Within HSE06-D3(BJ)//r2SCAN+rVV10, the etch step (*O)3Si(NH2) + HF(g) + H2O(g) → (*O)2SiF(NH2) + *OH + H2O(g) (HF breaking the Si-O back bond, with H2O as the proton's relay) on (101) α-cristobalite SiO₂ bearing 4.9 NH₂ groups per nm² (1.63 nm² cell) (remark: r2SCAN+rVV10 missed its lab check on barriers; a better way to the gas may need less; a lower path may exist; the surface is metastable, as it has a lower form) is found to have an overall reaction barrier, taken as the greatest climb from any state to a later one on the energy profile including desorption of 1.81 eV. An In atom (neighbours O at 2.07, 2.12, 2.23, 2.39 and 2.39 Å; H at 1.77 Å; nearest metal In at 3.12 Å; 1.77 Å from the defect) at an O vacancy holding two H (charge 0; as two H on metals; the missing O was bonded to 3 In and 1 Ga; nearest metals In at 2.1 Å, Ga at 2.2 Å, In at 2.4 Å, In at 2.4 Å and Ga at 3.7 Å) in amorphous 3:2:1 indium-gallium-zinc oxide was studied in r2SCAN (remark: not checked against measurements; a learned potential made the glass; with the core hole its sign may differ), where its initial-state indium 1s core-electron binding energy minus its mean value in the film without defects equals -0.03 eV and its ΔEB(In 1s, initial state) with respect to the same site in the defect-free cell equals 0.02 eV. Within ωB97M-V/C-PCM//B3LYP-D4, NH₂O⁻ attack on a Si(OH)₃-GeH₃ cluster representing SiGe with Si–Ge bond rupture in aqueous medium (3 further explicit waters, etchant at 1 mol/L, associative path) (remark: this method missed its lab check) is found to have a relative Gibbs energy of the pre-reactive complex (25 °C, separated reactants as zero) of -42.4 kJ/mol, a Gibbs free energy of the first transition state (Si-O bond formation) relative to the separated reactants at 25 °C of 3.6 kJ/mol, a Gibbs energy change from the separated reactants to the first intermediate (adduct) at 25 °C of -14.2 kJ/mol, a ΔG_TS2 relative to the free reactants (Si-Ge breaking, T = 25 °C) of -16.4 kJ/mol, a ΔG of the second intermediate vs. separated reactants (bond broken, new group bound to the center, 25 °C) of -58.5 kJ/mol and a Gibbs free energy change at 25 °C from the isolated reactants to the third transition state (transfer of hydrogen) of -43.3 kJ/mol. a single Ni adatom at a close-packed step of Au(100) was studied in transition-state theory on PBEsol with r2SCAN+rVV10's prefactor (remark: the same calculation in r2SCAN+rVV10 missed its lab check on barriers), where its adatom jump rate per path on the terrace at 25 °C equals 4.4e-07 s⁻¹, its adatom jump rate per path on the terrace at 100 °C equals 0.0029 s⁻¹, its adatom jump rate per path on the terrace at 250 °C equals 66 s⁻¹ and its adatom jump rate per path on the terrace at 400 °C equals 17000 s⁻¹.